| Formula | Symmetry | Case | Theory | Remark | Result |
|---|---|---|---|---|---|
| RhPtPd4 | - | (001) film, about 13 Å thick (on the ordered crystal's own axes), with Cu for the outermost Pd | r²SCAN | - | electronic DOS in a window of about ±0.2 eV centered on the Fermi energy 1.099 states/eV per atom; electron spin polarization in an energy window around EF -52.88 %; largest atomic spin magnetic moment 1.453 μB |
| La2Ru2Al | Immm | - | r²SCAN | - | electronic DOS in a window of about ±0.2 eV centered on the Fermi energy 0.576 states/eV per atom |
| Mg3ZnAl3 | P63/m | (10-11) facet, 7.7 Å film | vdW-DF2 | - | electronic DOS in a window of about ±0.2 eV centered on the Fermi energy 0.424 states/eV per atom |
| SrPdMnGe2 | I-4m2 | (100) facet, 4.3 Å film | PBEsol | - | electronic DOS in a window of about ±0.2 eV centered on the Fermi energy 0.622 states/eV per atom; electron spin polarization in an energy window around EF 5.13 %; largest atomic spin magnetic moment 3.531 μB |
| Y3Te2S2 | C2/m | (001) surface, 7.2 Å film | HSEsol | - | electronic DOS in a window of about ±0.2 eV centered on the Fermi energy 0.306 states/eV per atom |
| Mg3VRh4 | P4/mmm | (110) facet, 4.3 Å film | HSE06 | - | electronic DOS in a window of about ±0.2 eV centered on the Fermi energy 0.322 states/eV per atom; electron spin polarization in an energy window around EF 51.75 %; largest atomic spin magnetic moment 1.522 μB |
| GeSbTe3 | R3m | sheet, 3 layers | r2SCAN-L | - | electronic DOS in a window of about ±0.2 eV centered on the Fermi energy 0.497 states/eV per atom |
| AuCu5 | Cmmm | (100) facet, 9.2 Å film | r2SCAN+SOC | doubtful: the k-mesh, or the interpolation on it, may be too coarse | electronic DOS in a window of about ±0.2 eV centered on the Fermi energy 0.403 states/eV per atom |
| Pt6Cu5Sb | - | (001) slab, about 12 Å thick (on the ordered crystal's own axes), with Ni for the outermost Cu | SOGGA | - | electronic DOS in a window of about ±0.2 eV centered on the Fermi energy 0.901 states/eV per atom; electron spin polarization in an energy window around EF -20.41 %; largest atomic spin magnetic moment 0.439 μB |
| MoIr2 | I41/amd | (001) facet, 5.8 Å film | HSE06 | - | electronic DOS in a window of about ±0.2 eV centered on the Fermi energy 0.834 states/eV per atom |
| Ti5Te4 | I4/m | (110) surface, 7.1 Å film | r²SCAN | - | electronic DOS in a window of about ±0.2 eV centered on the Fermi energy 0.729 states/eV per atom |
| NbMo2 | I4/mmm | (110) facet, 13.4 Å film | LDA | - | electronic DOS in a window of about ±0.2 eV centered on the Fermi energy 0.680 states/eV per atom |
| SrAuCuGe2 | I-4m2 | (100) facet, 10.9 Å film | HSE06 | doubtful | electronic DOS in a window of about ±0.2 eV centered on the Fermi energy 0.392 states/eV per atom |
| Co2WSi2 | I4/mmm | (100) facet, 3.5 Å film | r2SCAN+rVV10 | - | electronic DOS in a window of about ±0.2 eV centered on the Fermi energy 0.708 states/eV per atom; electron spin polarization in an energy window around EF -5.57 %; largest atomic spin magnetic moment 1.394 μB |
| CaLaZnIn | F-43m | - | PBEsol | - | electronic DOS in a window of about ±0.2 eV centered on the Fermi energy 0.553 states/eV per atom; avg. Fermi velocity vF 4.365 10⁵ m/s; Voigt–Reuss–Hill shear modulus 27.65 GPa; polycrystalline Young's modulus (Hill) 69.34 GPa; elastic constant C11 70.81 GPa; elastic constant C12 35.05 GPa |
| Zr2MoCu | - | (110) slab, about 7 Å thick | r²SCAN | - | electronic DOS in a window of about ±0.2 eV centered on the Fermi energy 0.992 states/eV per atom |
| La2Pd2In | P4/mbm | - | PBEsol | doubtful | electronic DOS in a window of about ±0.2 eV centered on the Fermi energy 0.580 states/eV per atom |
| Ag2CuIn4 | C2/m | (100) facet, 11.9 Å film | r2SCAN+SOC | - | electronic DOS in a window of about ±0.2 eV centered on the Fermi energy 0.339 states/eV per atom |
| BaAuGa2 | Cmcm | (001) facet, 7.2 Å film | HSE06 | - | electronic DOS in a window of about ±0.2 eV centered on the Fermi energy 0.399 states/eV per atom |
| body-centered tetragonal Ga | - | (110) facet, 14.0 Å film | HSE06 | doubtful | electronic DOS in a window of about ±0.2 eV centered on the Fermi energy 0.319 states/eV per atom |
| La2InGe | Amm2 | (010) surface, 6.9 Å film | HSE06 | doubtful: the cell's symmetry or starting geometry may have kept it from a lower structure | electronic DOS in a window of about ±0.2 eV centered on the Fermi energy 1.144 states/eV per atom |
| TiBi2 | I4/mcm | - | optB86b-vdW | - | electronic DOS in a window of about ±0.2 eV centered on the Fermi energy 0.603 states/eV per atom |
| Hf2AlSi2 | Immm | (100) facet, 3.8 Å film | PBEsol | doubtful: the cells may differ in a second way, such as a distortion that only some of them made, so their differences needn't come from the stated change | electronic DOS in a window of about ±0.2 eV centered on the Fermi energy 0.717 states/eV per atom |
| TaCo5 | Cmmm | (100) facet, 7.1 Å film | r²SCAN | - | electronic DOS in a window of about ±0.2 eV centered on the Fermi energy 0.731 states/eV per atom; electron spin polarization in an energy window around EF -18.65 %; largest atomic spin magnetic moment 1.968 μB |
| Ru2Ni3Cu2 | R3m | (11-20) facet, 6.4 Å film | r²SCAN | - | electronic DOS in a window of about ±0.2 eV centered on the Fermi energy 0.946 states/eV per atom; electron spin polarization in an energy window around EF -38.64 %; largest atomic spin magnetic moment 0.819 μB |
| Hf6Sn2Ge | P-62m | (10-10) facet, 13.1 Å film | r²SCAN | - | electronic DOS in a window of about ±0.2 eV centered on the Fermi energy 0.702 states/eV per atom |
| IrNi3 | P4/mmm | (110) facet, 9.2 Å film | LDA | - | electronic DOS in a window of about ±0.2 eV centered on the Fermi energy 1.873 states/eV per atom; electron spin polarization in an energy window around EF -24.06 %; largest atomic spin magnetic moment 0.591 μB |
| Ru2Co2NiSi10 | - | (110) slab, about 9 Å thick (on the ordered crystal's own axes) | PBEsol | - | electronic DOS in a window of about ±0.2 eV centered on the Fermi energy 0.422 states/eV per atom |
| Mn6Co5Ga | Cmmm | (010) facet, 18.1 Å film | PBEsol | - | electronic DOS in a window of about ±0.2 eV centered on the Fermi energy 0.895 states/eV per atom; electron spin polarization in an energy window around EF 43.46 %; largest atomic spin magnetic moment 3.257 μB |
| Nb6MoCr | I4/mmm | (100) facet, 4.5 Å film | optPBE-vdW | doubtful | electronic DOS in a window of about ±0.2 eV centered on the Fermi energy 1.380 states/eV per atom |
| Ti2InN MAX phase | - | (10-10) facet, 5.3 Å film | HISS | - | electronic DOS in a window of about ±0.2 eV centered on the Fermi energy 0.557 states/eV per atom |
| RhPt | I41/amd | - | r²SCAN | - | electronic DOS in a window of about ±0.2 eV centered on the Fermi energy 1.647 states/eV per atom; avg. Fermi velocity vF 3.907 10⁵ m/s |